| Compound | Space group | System | Method | Result |
|---|---|---|---|---|
| Cd2Zn2S3Te | No. 160 | (11-20) surface, 6.1 Å thin film | N12-SX | valence band maximum below the vacuum level 6.04 eV |
| WCoGe | No. 189 | (10-10) surface, 15.6 Å thin film | r2SCAN+rVV10 | workfunction 4.49 eV |
| GeSbTe | No. 52 | - | HSE06+D3(BJ) | me* 0.39 m₀ |
| Rh8Sn | No. 139 | (001) surface, 3.8 Å thin film | HSEsol | workfunction 5.14 eV |
| MgCd3Te4 | I-42m | neutral Te vacancy, 32-atom cell | HSE | computed largest eigenvalue gap in the neighborhood of the Fermi level 1.572 eV; computed HOMO-LUMO energy gap ΔEHL 1.572 eV |
| Zn3Al2O6 | No. 160 | Al_i^{0}, 44 atoms/cell | r2SCAN+rVV10 | net spin magnetisation per cell 1 μ_B; maximum spin magnetic moment on a single atom 0.086 μ_B |
| In3Ga4Sb7 | No. 1 | V_Sb^{0} (site 3 of 7), 28 atoms/cell | GGA-PBEsol | mean outward NN displacement Δr around the defect -0.530 angstrom; displacement d_max of the most displaced host atom 0.973 angstrom |
| D022 VAl3 | I4/mmm | Fe substituting for V, 1 in 9 | HSE | mean density of states in a window of roughly ±0.4 eV centred on EF 0.105 states/eV per atom; spin polarization near the Fermi level 24.82 %; net spin magnetisation per cell 2.322 μ_B; maximum spin magnetic moment on a single atom 2.808 μ_B |
| YAgS2 | No. 10 | - | r2SCAN+SOC | computed Eg 2.36 eV |
| Sc2Co3Si | No. 194 | - | LDA | mean density of states in a window of roughly ±0.4 eV centred on EF 0.942 states/eV per atom |
| MgZnSe2 | No. 156 | Sb_Se (site 6 of 6), doped with 5.56% antimony | r²SCAN | lattice constant a 4.101 angstrom; c-axis length 20.43 angstrom; mean dopant–neighbour distance over the 4 closest atoms 2.706 angstrom; relative change in volume per atom 1.525 % |
| MgZnSSe | No. 8 | - | AM05 | computed largest eigenvalue gap in the neighborhood of the Fermi level 1.914 eV; computed HOMO-LUMO energy gap ΔEHL 1.914 eV |
| SrLaRh2N2 | P-4m2 | neutral N vacancy, 24-atom cell | GGA-PBEsol | mean density of states in a window of roughly ±0.4 eV centred on EF 0.616 states/eV per atom |
| VIr3 | Pm-3m | W substituting for V, 1 in 8 | r²SCAN | substitution energy 0.80 eV |
| LaBrI2 | - | Se substituting for Br in a sheet, 1 in 8 | HSE | computed largest eigenvalue gap in the neighborhood of the Fermi level 1.909 eV; computed HOMO-LUMO energy gap ΔEHL 1.633 eV; net spin magnetisation per cell 1 μ_B; maximum spin magnetic moment on a single atom 0.690 μ_B |
| Y2Pt3ZnGa4 | P-4m2 | neutral Ga vacancy (site 3 of 3), 30-atom cell, from the pure elements | r²SCAN | E_form 1.70 eV |